HSE predicts that As substituting for C in MgCN2 (space group R-3m) (1 in 8) has a unit-cell parameter a of 3.303 Å, a lattice parameter c of 14.36 Å, an avg. dopant–NN distance (2 neighbors) of 1.668 Å and a relative variation of the volume per atom of 3.632 %.